Calculated properties

rev-vdW-DF2 predicts that OH* on NiSi2(111) (Si-terminated) with 10.4 O per nm² pre-adsorbed (periodic surface cell of 1.15 square nanometres) (remark: the surface itself rearranges; the layer rearranges into a lower form than its reference; may include a further rebuilding of the surface) has a d_min(O–Si), adsorbate O to surface Si of 1.64 Å and a d_O–H of the adsorbed species of 0.98 Å.

r²SCAN+rVV10 predicts that adsorbed NO on a bare β-Si3N4 (0001) surface (coverage 0.67 × 10¹⁴ cm⁻², molecular state) (remark: the surface is metastable, as it has a lower form) has a d_min(O_ads-Si_surf) of 1.74 Å, a shortest N(ads)–N(surf) bond of 1.27 Å and a largest adsorption-induced change in N-O bond length of 0.177 Å.